Calculations on PdMg2Zn (P4/mmm, tetragonal) with MACE-MPA-0 (machine-learned potential) yield a min. optical phonon freq. at Γ (imag. as negative) of 40.52 1/cm.

With DFT (PBE), we obtain for BaBe3O4 (P-62c, hexagonal) a min. optical phonon freq. at Γ (imag. as negative) of 88.15 1/cm, a direction-averaged optical dielectric constant of 3.349, a polarization-averaged long-wavelength refractive index of 1.830 and an optical anisotropy Δn (n_e − n_o) of 0.022.

With PET-OMAD-S (machine-learned potential), we obtain for Pt3Zn3Al2 (R3m, rhombohedral) a min. optical phonon freq. at Γ (imag. as negative) of 33.71 1/cm.

Calculations on AlCu (R-3m) (+1.2% uniaxial strain along [0001]) with DFT (PBEsol) yield a min. optical phonon freq. at Γ (imag. as negative) of 166.6 1/cm.

With PET-MAD-S 1.6 (machine-learned potential), we obtain for MoNbSi4 (Amm2, orthorhombic) (remark: doubtful: it relaxed to a cell whose proportions differ from the given one's by over 8%) a min. optical phonon freq. at Γ (imag. as negative) of 136.7 1/cm.

With DFT (PBE), we obtain for SiGe (P-6m2, hexagonal) (biaxially strained by +2.4% in the (10-10) plane, cell otherwise fixed) a min. optical phonon freq. at Γ (imag. as negative) of 54.51 1/cm.

With r2SCAN meta-GGA, we obtain for cesium magnesium tribromide (P6_3/mmc, hexagonal) a min. optical phonon freq. at Γ (imag. as negative) of 32.20 1/cm, a direction-averaged optical dielectric constant of 2.916, a polarization-averaged long-wavelength refractive index of 1.708 and an optical anisotropy Δn (n_e − n_o) of 0.018.

Calculations on Pd3Si2 (P-6m2) with AM05 yield a min. optical phonon freq. at Γ (imag. as negative) of -67.12 1/cm.